First-principles data

TiCuHg$_{2}$ (space group No. 216) by r²SCAN -> magnetic moment 0.00 Bohr magnetons per atom